| Compound | Space group | System | Functional | D(E) averaged from about 0.4 eV below to about 0.4 eV above EF [states/eV per atom] | Degree of spin polarisation around EF [%] | Largest atomic spin magnetic moment [μ_B] |
|---|---|---|---|---|---|---|
| Ge1 Ni5 | C2/m | keeping the Pd5Ge lattice | r2SCAN meta-GGA | 1.002 | -56.10 | 0.801 |